Computed values

With B2GP-PLYP-D3(BJ)//ωB97X-D3(BJ), we obtain for the gas-phase dissociative ionization e⁻ + Ta(NtBu)(NH2) → Ta(NtBu) + NH2⁺ + 2 e⁻ (remark: not checked against measurements; spin-contaminated) a thermodynamic threshold (T = 0 K) of 15.10 eV.